MnZn3Te4 (P-42m) (-0.8% biaxial strain in the (110) plane) was studied in revM11, where its theoretical band gap equals 6.50 eV.
ordered Ge0.8Si0.2 (No. 12) was studied in DFT-PBEsol, where its lowest optical phonon at the zone centre (negative if imaginary) equals 67.20 cm⁻¹, its mean lattice thermal conductivity at 300 K equals 37.00 W/(m K) and its mean lattice thermal conductivity at 300 K with a single isotope of each element equals 41.33 W/(m K).